Calculated properties

RPBE gives a (110) slab of Fe1 Gd1 Ni4 (space group Cmmm) (slab: large) a DFT-RPBE adsorption energy E$_{ads}$ of H of -0.70 eV, a DFT-RPBE adsorption energy E$_{ads}$ of O of -1.73 eV and a DFT-RPBE ΔΔE_ads(H − O) of 1.03 eV.
r2SCAN, from the Fermi surface predicts that Ir3 Mo1 (space group P6$_{3}$/mmc) has a ⟨ω$_{p}$⟩ of 5.60 eV.
r2SCAN, against HSE06's band edges predicts that a K-for-Sr substitution (K$_\text{Sr}$) in Ba1 O3 Sr2 (space group P-3m1) has an acceptor level above the VBM of 0.86 eV and a depth of the deepest CTL from the closest band edge of 0.86 eV.
r2SCAN+rVV10 gives a (010) slab of Hf1 Rh3 Zr2 (space group Cmcm) a work function φ of 4.04 eV.
r2SCAN+rVV10 predicts that As1 Bi3 S6 (space group P2$_{1}$/m) has a density of 5.78 g/cm^3, an energy above the convex hull of competing phases of 71 meV atom⁻¹ and an E$_{coh}$ of 3.23 eV/atom.
r²SCAN predicts that AlAsO3 (space group R-3) has a formation energy from the elements of -2.29 eV/atom.
r²SCAN gives O1 Sc6 (space group P-31m) a formation energy from the elements of -0.90 eV/atom.
GGA-PBEsol gives LiEr3Ir2 (space group P4/mmm) a density of 11.84 g/cm^3, an energy above the convex hull of competing phases of 122 meV atom⁻¹ and a DOS(E$_{F}$) of 0.70 per eV per atom.